Simulation summary

Within HSE06 on r²SCAN geometries, interstitial H (charge 0; as H on metal; nearest metals Zn at 2.0 Å, Ga at 2.3 Å, Ga at 2.5 Å, Zn at 2.6 Å and Zn at 2.7 Å) in amorphous InGaZnO4 (remark: not checked against measurements; a learned potential made the glass; the structure isn't a minimum in HSE06; this form is never the stable one in HSE06) is found to have an rms width of the whole ESR spectrum from In, Ga and H hyperfine coupling of 21.3 mT, a standard deviation of the full EPR spectrum due to In, Ga and H hyperfine splittings excluding the largest-contributing nucleus of 3.8 mT and a spin PR (fraction of the ~170-atom supercell) of 0.024.